Computed values

## S substituting for Al at the Σ9 (221)[1-10] symmetric tilt grain boundary in CsCl-type NiAl, Al-site substitution, d = 0.2 Å from the GB plane, GB area per solute 0.74 nm²
r²SCAN results
remark: not checked against measurements
segregation energy relative to a substitutional site in bulk NiAl (negative = favorable segregation): -1.67 eV